Calculated properties

Formula  Case  Method  Remark  Orders of magnitude in uptake-rate ratio, oxidized Mo over SiO2, at 150 °C  Orders of magnitude in uptake-rate ratio, oxidized Mo over SiO2, at 250 °C  Orders of magnitude in uptake-rate ratio, oxidized Mo over SiO2, at 350 °C
model Mo native-oxide surface (amorphous MoO3, 4.1 OH sites/nm²) with respect to amorphous SiO2 (4.1 OH sites/nm²)  initial uptake of tetrakis(ethylmethylamido)hafnium with no inhibitor, precursor at 10 Pa  transition-state theory on rev-vdW-DF2//r2SCAN+rVV10 (no better than guessing on published processes)  this method missed its lab check on sticking probabilities; first steps on ideal surfaces, not a film's selectivity; one patch of a glass that a learned potential made; the slab has a lower form; this approach missed its lab check on selectivity; uptake on SiO2 may be too high; uptake on oxidised Mo may be too high  0.0  0.0  0.0